Compound	Space group	Theory	Formation energy from the elements [eV per atom]
rhombohedral CsIrS₂	R3m	r²SCAN	-0.80
tetragonal YVGe	I4/mmm	r²SCAN	-0.60
trigonal Li₂Be₃GeN₄	P3̄m1	r²SCAN	-0.90
rhombohedral CoRh₃S₈	R3̄	r²SCAN	-0.50